Computed values

AlSe/PtSe$_{2}$ bilayer with AlSe in the GaSe structure on top, parallel, AbC BccB stacking, sites lettered from the bottom, anions in capitals, strained to a common lattice / rev-vdW-DF2 with spin-orbit coupling (remark: not checked against measurements) / energy of the top of the valence band measured from the vacuum level on the upper side, at 0.25 of the distance from Γ to K -5.463 eV / VBM weight on layer 1 from the bottom 76 % / VBM weight on layer 2 from the bottom 24 % / lowest conduction-band energy referred to the vacuum above (at 0.48 of the way from the zone centre to M) -4.373 eV / layer-projected weight of the conduction band minimum (CBM) on layer 1 from the bottom 96 % / layer-projected weight of the conduction band minimum (CBM) on layer 2 from the bottom 4 %
S-substitutional In in freestanding ML 1T-HfS$_{2}$ / r2SCAN+rVV10 (remark: a shallow level, mostly set by the cell's size; depends on the cell's size; such values missed their lab check) / (0/+1) donor level above the valence band 1.42 eV / (0/+1) donor level below the conduction band 0.21 eV / charge-state transition energy E(+1/0) on the absolute vacuum scale -5.29 eV
amorphous Ga$_{2}$O$_{3}$, O atom (bonded to 3 Ga; 3.91 Å from the defect) at an O vacancy holding one H (charge +1; as H on metal; the missing O was bonded to 3 Ga; nearest metals Ga at 1.7 Å, Ga at 1.9 Å, Ga at 2.3 Å, Ga at 3.0 Å and Ga at 3.7 Å) / LAK on r2SCAN geometries (remark: such values missed their lab check; a learned potential made the glass) / ¹⁷O C_Q 4.29 MHz
non-crystalline Ga-Zn oxide of metal composition Ga:Zn = 5:1, O atom (bonded to 2 Ga and 1 Zn at 1.84 to 2.10 Å), defect-free, quenched sample 7 / HSE06 on r2SCAN geometries (remark: such values missed their lab check; a learned potential made the glass) / ¹⁷O C_Q 5.18 MHz
H diffusion away from the bulk at the Al-terminated RuAl(100) surface, the most weakly bound atom of an adsorbed layer of 9.8 H atoms/nm² (7 per cell), with the others left on the surface, from its most stable site 2.15 to 4.3 Å deep to that up to 2.15 Å deep / BEEF-vdW on rescaled rev-vdW-DF2 geometries (remark: not checked against measurements; not the effective barrier, as the route passes a lower minimum that would trap the atom) / E$_{TS}$ − E$_{IS}$ without zero-point energy 0.28 eV
single Ir adatom supported on a WSe$_{2}$ monolayer sheet / r2SCAN+rVV10 (remark: this method missed its lab check on metal adatoms) / adatom adsorption energy, E$_{ads}$ = E(slab+atom) − E(slab) − E(atom) -2.538 eV
Br segregant at the Σ3 (112)[1$\bar{1}$0] STGB in bcc Mo, one solute atom per 0.73 nm² / RPBE (remark: only its sign in r2SCAN was checked against measurements) / Rice-Wang strengthening energy per solute atom (positive = strengthening, negative = embrittling), solute in its most stable site on either fracture surface -5.83 eV
gas-phase protolysis Sc(MeCp)3 + HCOOH → Sc(HCOO)(MeCp)2 + MeCpH, MeCpH: 1-methylcyclopentadiene / r2SCAN-D4//ωB97X-D3(BJ) (remark: the same calculation in ωB97M-V missed its lab check on activation energies) / ΔH‡(298 K) relative to separated reactants on the singlet surface -68.7 kJ/mol
gas-phase ion-pair formation e⁻ + MnCp(C2Me2)(CO) → MnCp(CO)⁻ + MeC≡CMe⁺ + e⁻, C2Me2: 2-butyne / ωB97M-V//ωB97X-D3(BJ) (remark: not checked against measurements; a ground state's spin is unsure; spin-contaminated) / thermodynamic threshold (T = 0 K) 9.67 eV
the aqueous cleavage of the Si-O bond of SiF2-O in the ring SiF2O(SiH2O) (a cluster model of strained SiO2) by water (helped by H3PO4), 3 further explicit waters, etchant at 1 mol/L, associative path / ωB97M-V/C-PCM//B3LYP-D4 (remark: this method missed its lab check; the change with temperature is unreliable; rough, as its top isn't a saddle) / per-bond log10 TST rate (rate in s⁻¹) for 1 M etchant at T = 80 °C 7.1 / per-bond log10 TST rate (rate in s⁻¹) for 1 M etchant at T = 160 °C 6.6
cubic PtAl$_{2}$ (platinum dialuminide) in No. 225, suspended (110)-oriented film, 0.63 nm in thickness,, 3 atomic layers / r2SCAN / density of states at the Fermi level 0.535 states/(eV atom)
α-AlF$_{3}$(01$\bar{1}$2) with an added AlF$_{3}$ monomer, reaction Al* + 3 F* + 2 CF3COOH(g) → AlF(CF3COO)2(g) + 2 HF(g) at the added Al atom (originally bonded to 5 F), 1.92 nm² cell / r2SCAN+rVV10 (remark: this method missed its lab check on which materials etch) / energy change of the overall reaction per etched atom 3.42 eV
zinc-blende ZnS in F-43m, Al on Zn's site next to Na on Zn's site, charge 0, Cs symmetry, local vibrational mode: the 2nd highest of 5 found about its light atoms, mainly a stretch of S-Al / r2SCAN (remark: the defect has a further local mode, which wasn't calculated) / vibrational isotope shift Δν in the harmonic approximation with one S lying 2.27 Å from the defect's Al changed from ³²S to ³⁴S -3.8 cm⁻¹
Al(111) (clean surface), C atom (in C8H13Pt; bonded to H, 2 C and Pt; one of 4 alike) of the adsorbed product of the step Pt(MeCp)Me3 → Pt(MeCp)Me2* + Me*, coverage 0.91 per nm² / RPBE ΔSCF on r2SCAN+rVV10 geometries (remark: its lab check passed, but had no case like this; the product may have lower forms) / binding energy of the C 1s photoemission line (zero at the Fermi level, calibrated using one measured line) 284.46 eV
WS$_{2}$ (tungsten disulphide), W knock-on, 2H polytype, bonded to 6 S, 150-atom cell at 0 K, at r2SCAN+rVV10's lattice, kicked along [1 -0.71 -0.29 -0.73], 24° from pointing at a bonded neighbour, on a line that passes 1.0 Å from the S atom 2.2 Å ahead, one trajectory after a recoil of 18.8 eV / r2SCAN molecular dynamics / final N$_{vac}$(S) 0.00 / final N$_{vac}$(W) 1 / final N$_{int}$ + N$_{off}$-site + N$_{antisite}$ 2 / number of atoms relocated to another lattice site of their own species 0.00 / final PKA displacement 3.0 angstrom
clean GaP(110) surface, recoil ejection of Ga from the surface, kick along the outward normal to the Ga atom, which has 3 Ga-P bonds to the surface and lies 0.60 Å below the highest atom, 1.25 nm² cell at 0 K, one trajectory after a recoil of 7.103 eV / r2SCAN molecular dynamics / rise in potential energy 109.97 fs into the simulation 4.89 eV / rise in potential energy 134.38 fs into the simulation 5.31 eV / rise in potential energy 159.42 fs into the simulation 5.61 eV
silicon-rich hydrogenated amorphous silicon nitride (SiN:H) with 13% H (modelled as Si52N56H16), reaction Si-Si + H2 → Si-H + H-Si of one molecule with one Si-Si bond, at one 2.6 Å bond picked for a low transition state, with the attacked Si bonded to 2 N and 2 Si, and the leaving Si to 1 N and 3 Si at angles of 109°, 112° and 126° to the bond, in the product / r2SCAN+rVV10 (remark: the glass is a bond-switching model) / d(Si_attacked–Si_leaving) 3.38 angstrom / r(Si_attacked–H_mol) for the molecule's attacking atom 1.48 angstrom / interatomic distance between the reacting molecule's attacking H and the migrating H 1.88 angstrom / leaving Si–transferred H separation 1.47 angstrom
removal of C$_{2}$H$_{4}$ from gaseous HfF$_{4}$(C$_{2}$H$_{4}$) to leave HfF$_{4}$ / CCSD(T)//ωB97X-D3(BJ) (remark: not checked against measurements) / bond strength (BDE, 0 K) 0.32 eV
hexagonal lanthanum(III) oxide in No. 164, pair made of aluminum substituting for lanthanum and zirconium substituting for lanthanum, charge +1, atom: Al with 4 O at 1.77 to 1.81 Å, part of the defect / HSE06 ΔSCF on r2SCAN geometries (remark: such values missed their lab check, which had only other elements) / Al 2p core-level shift with respect to Al_La in the 0 charge state 0.03 eV
wurtzite AlN in P63mc, C on N's site next to C on N's site, charge +3, spin 1/2, about Cs symmetry, nucleus: C with 1 C at 1.34 Å and 4 Al at 1.93 to 2.30 Å, part of the defect, 1.34 Å from the atom with the most spin / PBEsol on HSE06 geometries / A$_{iso}$(¹³C) 4.52 MHz / dipolar ¹³C hyperfine coupling constant T (A∥ = a$_{iso}$ + 2T) 26.3 MHz / Voronoi atomic spin population ρ 0.274 electrons
amorphous In-Ga-Zn oxide (In:Ga:Zn = 5:1:3), O atom (bonded to 2 In and 2 Zn; 2.84 Å from the defect) at an O vacancy with one H 2.5 Å away (charge -1; as H on metal; the missing O was bonded to 3 In and 1 Zn; the metals nearest to the vacant site are In at 1.6 Å, In at 1.8 Å, Zn at 2.7 Å, In at 2.7 Å and In at 3.3 Å) / HSE06 on r2SCAN geometries (remark: such values missed their lab check; a learned potential made the glass; metals trap two of the electrons, and in HSE06 such forms are almost never as stable as charge +1) / ¹⁷O C_Q 2.45 MHz
SiO2 on Si(110), interstitial O (charge 0; 2.0 Å into the Si from the interface; nearest its centre are O at 0.0 Å, Si at 1.6 Å and Si at 1.6 Å) in a stack / PBEsol on HSE06 geometries (remark: atoms' shifts narrowly missed their lab check; one small model of the interface) / initial-state Si 2p binding energy shift due to the defect, for a single atom 3.2 Å from the defect centre -0.12 eV / initial-state Si 2p binding energy shift due to the defect, for a single atom 3.3 Å from the defect centre -0.15 eV / mean defect-induced chemical shift of the silicon 2p binding energy (initial state, 2 atoms, lower-valued of 2 environments at 3.7 Å from the defect centre) 0.01 eV / defect-induced initial-state Si 2p binding-energy shift for one atom 3.7 Å from the defect center (higher-valued of 2 site types at that distance) 0.08 eV / initial-state Si 2p binding energy shift due to the defect, for a single atom 3.8 Å from the defect centre 0.03 eV / initial-state Si 2p binding energy shift due to the defect, for a single atom 3.9 Å from the defect centre 0.05 eV
amorphous InGaZnO4, Ga atom (with a share of the trapped electrons; neighbours O at 1.94, 1.95 and 1.97 Å; nearest metal Zn at 2.44 Å; 1.47 Å from the defect) at an O vacancy with one H 3.4 Å away (charge -1; as H on metal; the missing O was bonded to 3 In and 1 Ga; the metals nearest to the vacant site are Ga at 1.5 Å, Zn at 1.9 Å, Ga at 2.2 Å, Zn at 3.2 Å and Ga at 3.3 Å) / LAK ΔSCF on r2SCAN geometries (remark: not checked against measurements; a learned potential made the glass; metals trap two of the electrons, and in HSE06 such forms are almost never as stable as charge +1; without the cell's charged background, about 0.2 eV higher per unit of positive charge) / E$_{B}$(Ga 2p) − ⟨E$_{B}$(Ga 2p, defect-free film)⟩ -0.26 eV
the reaction Si2H6* → SiH3SiH2* + H* on Si-terminated tetragonal WSi2(112) precovered with 14.5 Si per nm², 1.24 nm² cell / harmonic transition-state theory on rev-vdW-DF2 (remark: this method missed its lab check on clean surfaces' barriers; the surface itself rearranges; the layer rearranges into a lower form than its reference; the search may have missed a lower arrangement of the layer) / log10 of the reaction probability per gas-surface collision at 300 °C -0.7
aqueous-phase Si-O bond breaking of the silylated oxide or low-k film cluster model Si(CH$_{2}$Cl)(CH$_{3}$)$_{2}$-OSiH$_{3}$ by HF, 3 further explicit waters, etchant at 1 mol/L, associative path / r2SCAN-D4/SMD//B3LYP-D4 (remark: this method missed its lab check) / ΔG‡(25 °C, largest rise from reactants or any earlier minimum) 94.4 kJ/mol / per-bond log10 TST rate (rate in s⁻¹) for 1 M etchant at T = 25 °C -3.7
α-Ga2O3 (R-3c) with Zr on 6.25% of the Ga sites (2.6×10²¹ cm⁻³), periodic array of neutral dopants, at the undoped r2SCAN lattice / r2SCAN (remark: the same calculation in HSE06 missed its lab check) / change in the electron optical mass on including SOC (rigid bands of the undoped host filled with as many electrons) 0.0 %
inward transport of oxygen atoms at the (10$\bar{1}$0)-oriented ruthenium surface, the most weakly bound atom of an adsorbed layer of 14.4 O atoms/nm² (10 per cell), with the others left on the surface, from its most stable site up to 2.15 Å deep to that 2.15 to 4.3 Å deep / rev-vdW-DF2 + harmonic transition-state theory (remark: not checked against measurements) / rate constant at 200 °C expressed as log₁₀(k/s⁻¹) -10.6 / rate constant at 300 °C expressed as log₁₀(k/s⁻¹) -6.5 / rate constant at 400 °C expressed as log₁₀(k/s⁻¹) -3.6
single bismuth adatom at an A-type step, with its square microfacet, on Ag(111) / transition-state theory on RPBE with r2SCAN+rVV10's prefactor (remark: the same calculation in r2SCAN+rVV10 missed its lab check on barriers) / Γ$_{hop}$ per path for step descent at 25 °C 320 s⁻¹ / Γ$_{hop}$ per path for step descent at 100 °C 26000 s⁻¹ / Γ$_{hop}$ per path for step descent at 250 °C 4e+06 s⁻¹ / Γ$_{hop}$ per path for step descent at 400 °C 6.4e+07 s⁻¹
V_Ga near the interface of pseudomorphic Al$_{0.25}$Ga$_{0.75}$N on GaN(0001), 1.0 Å into the Al0.25Ga0.75N from interface 2, the N face, (000-1), of GaN against Al0.25Ga0.75N, at a site bonded to 4 N / HISS (remark: one site in one model; the same calculation in HSE06 missed its lab check) / Hubbard U of the defect level, U_eff, with q = -1 as the middle charge state 0.60 eV / Hubbard U of the defect level, U_eff, with q = -2 as the middle charge state 0.41 eV
Sn–O bond cleavage in Sn(CH$_{3}$)$_{2}$(OH)-OSn(OH)$_{2}$CH$_{3}$ (tin-oxo photoresist cluster model) by H$_{3}$PO$_{4}$ in aqueous solution, 3 further explicit waters, etchant at 1 mol/L, a path on which the metal first binds the new group / PBE0-D3(BJ)/SMD//B3LYP-D4 (remark: this method missed its lab check; the change with temperature is unreliable; rough, as its top isn't a saddle; the metal has fewer neighbors than in many solids, so may react far more easily than its film; the metal may hold too few waters; ωB97M-V's barriers on metals are below measured ones; forms with a further bridge, which can be much lower, were left out) / per-bond log10 TST rate (rate in s⁻¹) for 1 M etchant at T = 80 °C 8.4 / per-bond log10 TST rate (rate in s⁻¹) for 1 M etchant at T = 160 °C 9.5
4H-SiC in P63mc, P on Si's site next to a vacancy of Si, 4H polytype, charge -3, Cs symmetry, local vibrational mode: the 3rd highest of 3 found about its light atoms, mostly of atoms other than the defect's P, in a phonon gap / r2SCAN (remark: its lab check passed, but had no case like this; the defect has a further local mode, which wasn't calculated) / vibrational frequency in the harmonic approximation 697 cm⁻¹ / harmonic vibrational frequency with carbon-13 substituted for carbon-12 at a neighbouring site 1.85 Å from the defect's phosphorus atom 681 cm⁻¹
CoSi2 in Fm-3m, cleavage through a sheet of Hf on Co sites in the (111) plane, fluorite-type structure, 2.05 Hf per nm² or 1 per 4 primitive cells of the plane, neutral cell, cut between atomic planes 1.53 Å apart, with Si outermost on both sides / r2SCAN / energy per unit area to pull the two halves far apart without relaxation 3.208 J/m^2